Calculated properties

* tetragonal Cu2Pt9W (P4/mmm, tetragonal), point defect Cu_Pt× (site 3 of 4), 48 atoms/cell: r2SCAN mean outward displacement of first-shell atoms from the defect site -0.028 Å, largest host-atom relaxation distance 0.036 Å
* Pd3NiSe8 (C2/m), sheet, 1 layer: PBEsol+DMFT largest lasting magnetic moment of any d shell in the paramagnetic regime 0.014 μB, largest equal-time local magnetic moment of any d shell 1.102 μB